First-principles data

DD-PBE0 on HSE06 geometries gives a Ge-for-Ga substitution paired with a Cd-for-Ga substitution (GeGa–CdGa) in GaN (charge +1, spin 1/2, about C1 symmetry, nucleus: Ga with 4 N at 1.92 to 1.97 Å, 1.94 Å from the atom with the most spin) an e²qQ/h for ⁶⁹Ga of -13.7 MHz and an integrated spin magnetization in the atom's Voronoi volume of -0.004 electrons.
DD-r2SCAN predicts that a B vacancy (VB) in hexagonal BN (net magnetization 2 μB (q = -1), 1 μB (q = -2)) has a trap level E<sub>t</sub> − E<sub>v</sub> (−/2−) of 4.69 eV and a trap depth E<sub>c</sub> − E<sub>t</sub> (−/2−) of 2.05 eV.
RPBE//r2SCAN+rVV10 gives the reaction O-H* + BF3 → O-BF2* + HF (first ligand exchange) on α-cristobalite SiO<sub>2</sub>(101) with a single-silanol density of 4.9 nm⁻² (lateral cell size 1.63 nm²) (remark: r2SCAN+rVV10 missed its lab check on barriers) an activation energy from the adsorbed state of 0.80 eV, an energy of the transition state with respect to the infinitely separated reactants of 0.71 eV, a backward activation energy from the adsorbed product complex of 0.80 eV and an overall ΔE‡ including the desorption step (greatest rise from any state to any that follows it) of 0.80 eV.
r²SCAN predicts that AlTi (P4/mmm, No. 123) (L1₀, uniaxial strain perpendicular to (100), in-plane lattice clamped) (remark: run without spin, though a magnetic state lies lower at the highest stress) has a stored elastic energy at 18% elongation of 243.1 meV/atom.